H-terminated Si(111) with one H per top-layer Si atom, etch step Cl2(g) → Cl (on a further Si) + Cl (on its neighbour Si), with the surface's Si-Si and Si-Si and Si-H parted (the first reaction of Cl2 near the Si-Si back bond of (*Si)3SiH), 1.15 nm² supercell
functional: rev-vdW-DF2//r2SCAN+rVV10
remark: not checked against measurements
E$_{ads}$ of the reactant prior to reaction (more negative = stronger binding): -0.25 eV
reaction energy ΔE$_r$ from the isolated reactants to the product: -1.00 eV